{"formula": "LaH2Cl", "sg": "R-3m", "xc": "r²SCAN+D3(BJ)", "mean electron mass [electron masses]": 2.50}
{"formula": "Li2Ba2AsBi", "sg": "P-6m2", "case": "keeping the Li2Ba2SbBi lattice", "xc": "DFT (r2SCAN)", "remark": "doubtful", "mean electron mass [electron masses]": 0.19}
{"formula": "SrCaCu4O4", "sg": "I-4m2", "case": "+4.5% shear strain between [100] and [001]", "xc": "DFT (r2SCAN)", "mean electron mass [electron masses]": 0.34}
{"formula": "Ga2Al3BAs6", "sg": "Cm", "xc": "DFT (PBEsol)", "mean electron mass [electron masses]": 0.20}
{"formula": "K2PdHg2Cl8", "sg": "C2/m", "case": "+1.5% biaxial strain in the (100) plane", "xc": "DFT (PBEsol)", "remark": "doubtful", "mean electron mass [electron masses]": 1.41}
{"formula": "AlScGe2O7", "sg": "C2", "xc": "hybrid DFT (HSE06)", "mean electron mass [electron masses]": 0.42}
{"formula": "C8H9BrN2O3", "sg": "P-1", "xc": "rVV10", "remark": "doubtful", "mean electron mass [electron masses]": 4.12}
{"formula": "Al2ScBN4", "sg": "R3m", "xc": "DFT (r2SCAN)", "mean electron mass [electron masses]": 3.04}
{"formula": "Zn3SSeTe", "sg": "Imm2", "case": "+1.5% uniaxial strain along [010]", "xc": "vdW-DF", "mean electron mass [electron masses]": 0.12}
{"formula": "C7H8O2Te", "sg": "P-1", "case": "P = 4 GPa", "xc": "HLE17", "mean electron mass [electron masses]": 1.84}
{"formula": "HfYNO2", "sg": "I2_12_12_1", "case": "P = 10 GPa", "xc": "hybrid DFT (HSE06)", "mean electron mass [electron masses]": 0.53}
{"formula": "BaHOBr", "sg": "P6_3mc", "case": "keeping the SrHOBr lattice", "xc": "DFT (PBEsol)", "remark": "doubtful", "mean electron mass [electron masses]": 0.80}
{"formula": "CuCN", "sg": "R3m", "xc": "r²SCAN+rVV10", "mean electron mass [electron masses]": 0.50}
{"formula": "GaSF", "sg": "P3m1", "case": "P = 0.5 GPa", "xc": "r²SCAN+D3(BJ)", "mean electron mass [electron masses]": 0.28}
{"formula": "C4H20B4Cl2P2O6", "sg": "P-1", "xc": "r²SCAN+D3(BJ)", "remark": "doubtful", "mean electron mass [electron masses]": 8.54}
{"formula": "Sn3TiS7Se", "sg": "R3m", "case": "under uniaxial strain of -2% in the [0001] direction", "xc": "DFT (r2SCAN)", "mean electron mass [electron masses]": 0.57}
{"formula": "B2S2O9", "sg": "C2", "xc": "MS1", "mean electron mass [electron masses]": 0.62}
{"formula": "CaSr3O12", "sg": "C2", "xc": "GLLB-SC", "mean electron mass [electron masses]": 2.08}
{"formula": "C34H44", "sg": "P-1", "case": "at 0.5 GPa", "xc": "HSE06+D3", "remark": "doubtful", "mean electron mass [electron masses]": 3.80}
{"formula": "Zn3PbCd6S2Te8", "sg": "P1", "xc": "DFT (r2SCAN)", "mean electron mass [electron masses]": 0.15}
{"formula": "Hg2CdSSe2", "sg": "Imm2", "xc": "LAK", "remark": "doubtful: the gap is so narrow that the bands may be inverted", "mean electron mass [electron masses]": 0.03}
{"formula": "BiCa2NaO5", "sg": "Immm", "xc": "mBJ", "mean electron mass [electron masses]": 0.95}
{"formula": "AlO", "sg": "Imm2", "case": "under biaxial strain of -2% in the (010) plane", "xc": "DFT (PBEsol)", "remark": "doubtful", "mean electron mass [electron masses]": 0.53}
{"formula": "AlInCu2O4", "sg": "P2/m", "case": "P = 4.5 GPa", "xc": "DFT (PBEsol)", "mean electron mass [electron masses]": 0.58}
{"formula": "C30H36Br2N2O4", "sg": "P-1", "xc": "rVV10", "remark": "doubtful: the cell isn't fully relaxed", "mean electron mass [electron masses]": 3.75}
{"formula": "CuAg3S2", "sg": "I4_1/a", "case": "ε_biax = +1.6% in the (001) plane, all other strains zero", "xc": "DFT (PBEsol)", "remark": "doubtful: the result may have an error that comes from the set-up or the analysis", "mean electron mass [electron masses]": 0.55}
{"formula": "kyanite (Al2SiO5)", "case": "under uniaxial strain of -0.8% in the [100] direction", "xc": "DFT (PBEsol)", "mean electron mass [electron masses]": 0.41}
{"formula": "ZnCdMg2O4", "sg": "P3m1", "case": "under biaxial strain of +1.2% in the (0001) plane", "xc": "DFT (r2SCAN)", "mean electron mass [electron masses]": 0.30}
{"formula": "ZnHgMg2S4", "sg": "Cm", "xc": "GLLB-SC", "mean electron mass [electron masses]": 0.21}
{"formula": "Zn2Cd2MgO5", "sg": "C222", "xc": "TPSS", "mean electron mass [electron masses]": 0.14}
{"formula": "Mo4Bi3LuN12", "sg": "C2", "xc": "DFT (r2SCAN)", "mean electron mass [electron masses]": 1.47}
{"formula": "Na2SeCl2Br4", "sg": "I4/m", "xc": "DFT (r2SCAN)", "mean electron mass [electron masses]": 0.88}